First-principles data

## the gas-phase reaction WOBr3 → WOBr2 + Br
optB88-vdW//PBE0-D3(BJ) results
remark: not checked against measurements; a ground state's spin is unsure
ΔH_r(T = 298 K): 321.0 kJ/mol